First-principles data

crystal & symmetry & system & theory & remark & result \\
\hline
Br3 I1 Mg2 & No. 164 & - & HSE06 hybrid DFT & - & calculated E$_g$ (monolayer) 5.57 eV \\
Au1 Mg2 Pt1 Sr1 & No. 107 & (103) face, terminated by Mg over Pt and, on the other side, terminated by Mg over Au & r2SCAN meta-GGA & - & surface energy averaged over both terminations 0.84 J/m2; average of the principal surface stresses (mean of both faces, tension positive) 0.7 N/m \\
4H-SiC & P63mc & C vacancy, site 2a at 0 0 0.19 & DD-RSH-CAM & further charges may be stable & no-phonon line energy for hole trapping by the defect in charge state +1 1.81 eV; reorganisation energy λ for hole capture by a centre of charge +1 0.60 eV; mean phonon energy ħω for hole capture at q = +1 60 meV; lower limit of the Huang-Rhys parameter for hole capture at q = +1 9.9; classical barrier for nonradiative hole capture in charge state +1 0.62 eV; emission peak energy for radiative hole capture in charge state +1 1.22 eV \\
Fe1 Ir3 & No. 139 & (101) face, terminated by Ir over Ir and Ir & r2SCAN meta-GGA & - & electron work function 5.17 eV \\